Computed values

## D022 TaPd3 in I4/mmm, +1.5% biaxial strain in the (001) plane
CHGNet 0.3.0 (machine-learned potential) results
remark: without LO-TO splitting
highest phonon wavenumber at q = 0 (without LO–TO splitting): 143 cm^-1

## SnGe8Si3 in No. 25
PET-MAD-S 1.6 (machine-learned potential) results
remark: without LO-TO splitting
highest phonon wavenumber at q = 0 (without LO–TO splitting): 461 cm^-1

## ZrSn3S3Se5 in P3m1
rVV10 results
remark: without LO-TO splitting
highest phonon wavenumber at q = 0 (without LO–TO splitting): 298 cm^-1

## Zr3Ti3CoSe2 in P-62m
GGA-PBEsol results
remark: without LO-TO splitting
highest phonon wavenumber at q = 0 (without LO–TO splitting): 289 cm^-1